DFT results

Crystal & Symmetry & Theory & Computed band gap [eV] \\
\hline
CaAg2GeSe4 & I222 & hybrid DFT (HSE06) & 0.63 \\
potassium hexaiodotechnetate & P2$_{1}$/c, No. 14 & hybrid DFT (HSE06) & 2.03 \\
CsRuF$_{5}$ & C2/c, No. 15 & hybrid DFT (HSE06) & 2.51 \\
distorted antiperovskite Ca$_{3}$AsN & - & GW (G0W0 from r2SCAN) & 2.12 \\